DFT-r2SCAN run on monoclinic SrCaYRuO6 (Pc), (010) surface plane, top layer O, then O and Sr, from the bulk band edges finished: electron affinity = 3.9 eV
DFT-HSE06 run on tetragonal double perovskite Sr2CdWO6, (112) surface plane, top layer 2 O, then O, from the bulk band edges finished: electron affinity = 2.5 eV